Task: estimate the binary-encounter-Bethe (BEB) theory on G0W0 levels//ωB97X-D3(BJ) result for gaseous Ge(SiCl3)Cl3 (name: trichloro(trichlorosilyl)germane) (remark: not checked against measurements).
Answer: ⟨σ$_{ion}$ v⟩ for Maxwellian electrons at kT_e = 2 eV 3.8e-16 m³/s, ⟨σ$_{ion}$ v⟩ for Maxwellian electrons at kT_e = 3 eV 4e-15 m³/s, ⟨σ$_{ion}$ v⟩ for Maxwellian electrons at kT_e = 5 eV 3.1e-14 m³/s and ⟨σ$_{ion}$ v⟩ for Maxwellian electrons at kT_e = 10 eV 1.7e-13 m³/s